Relaxed structures from a DFT study of the reaction Al(C2H5)3* → Al(C2H5)2* + C2H5* on Al-terminated γ-TiAl(110) precovered with 6.6 I per nm²

They can include metastable forms and reference structures, such as a clean host or a free molecule. Learned potentials proposed many of the starting structures, and made any amorphous part.

A slab (Al48I9Ti36), relaxed in rev-vdW-DF2 with the first 48 atoms held:
93
Lattice="12.1905 0 0 -4.0635 11.2331 0 0 0 30" pbc="T T F"
Al 0 1.404 6
Al 4.064 1.404 6
Al 8.127 1.404 6
Al 0 4.212 6
Al 4.064 4.212 6
Al 8.127 4.212 6
Al 0 7.021 6
Al 4.064 7.021 6
Al 8.127 7.021 6
Al 0 9.829 6
Al 4.064 9.829 6
Al 8.127 9.829 6
Ti 2.032 0 7.404
Ti 6.095 0 7.404
Ti 10.159 0 7.404
Ti 2.032 2.808 7.404
Ti 6.095 2.808 7.404
Ti 10.159 2.808 7.404
Ti -2.032 5.617 7.404
Ti 2.032 5.617 7.404
Ti 6.095 5.617 7.404
Ti -2.032 8.425 7.404
Ti 2.032 8.425 7.404
Ti 6.095 8.425 7.404
Al 0 1.404 8.808
Al 4.064 1.404 8.808
Al 8.127 1.404 8.808
Al 0 4.212 8.808
Al 4.064 4.212 8.808
Al 8.127 4.212 8.808
Al 0 7.021 8.808
Al 4.064 7.021 8.808
Al 8.127 7.021 8.808
Al 0 9.829 8.808
Al 4.064 9.829 8.808
Al 8.127 9.829 8.808
Ti 2.032 0 10.212
Ti 6.095 0 10.212
Ti 10.159 0 10.212
Ti 2.032 2.808 10.212
Ti 6.095 2.808 10.212
Ti 10.159 2.808 10.212
Ti -2.032 5.617 10.212
Ti 2.032 5.617 10.212
Ti 6.095 5.617 10.212
Ti -2.032 8.425 10.212
Ti 2.032 8.425 10.212
Ti 6.095 8.425 10.212
Al 8.138 1.347 11.602
Al 0 1.44 11.567
Al 4.064 1.389 11.63
Al 4.063 4.227 11.631
Al 8.128 4.176 11.566
Al -0.01 4.269 11.604
Al 8.132 7.017 11.579
Al 8.121 9.833 11.58
Al 4.068 7.027 11.732
Al -0.013 7.066 11.694
Al -0.003 9.822 11.735
Al 4.077 9.783 11.691
Ti 10.158 2.808 12.889
Ti 1.928 0.04 12.953
Ti 6.155 2.699 12.971
Ti 1.974 2.915 12.973
Ti 6.199 5.575 12.954
Ti 10.078 5.632 12.99
Ti -2.154 8.432 13.04
Ti 6.214 8.418 13.039
Ti 6.175 11.217 12.989
Ti 1.979 5.694 13.084
Ti 2.09 11.153 13.085
Ti 2.035 8.424 13.215
Al 3.882 1.312 14.342
Al 4.251 4.302 14.345
Al 8.321 1.297 14.393
Al -0.058 1.42 14.358
Al 8.182 4.196 14.359
Al -0.195 4.321 14.393
Al 8.109 6.98 14.49
Al 8.14 9.868 14.491
Al 5.248 6.953 15.031
Al 5.165 9.838 15.049
Al -1.19 9.895 15.033
Al -1.115 7.01 15.054
I 2.442 6.682 15.652
I 1.615 10.163 15.651
I 0.009 2.841 16.679
I 4.062 2.805 16.656
I 8.119 2.774 16.68
I 6.921 6.638 17.141
I -2.865 10.212 17.142
I -0.929 6.684 17.59
I 4.987 10.165 17.587
